First-principles data

Formula, Symmetry, Case, Functional, Result
rhombohedral Ba4HfO6, R-3c, -, hybrid DFT (HSE06), calculated least direct gap 4.51 eV; calculated band gap with spin-orbit coupling 4.50 eV
hexagonal SrPd2Zn3, P6/mmm, neutral Zn-site vacancy, DFT (r2SCAN), change of the net moment by a vacancy 0.00 μB
hexagonal Ca6Mg2Cd, P-62m, -, r²SCAN+rVV10, formation energy -0.10 eV/atom
tetragonal BaGa2Se4, P4/nbm, -, r²SCAN+rVV10, net magnetic moment 0.00 μB/atom